Simulation summary

Crystal	System	Method	Vacuum level relative to the Fermi level, E_vac − EF [eV]
bare (111) face of copper	full inhibitor layer of acetylacetone (enol) (bound by Hacac → C5H7O2* + ½ H2), 2.7 molecules per nm² in a 1.48 nm² surface cell	r2SCAN+rVV10	3.06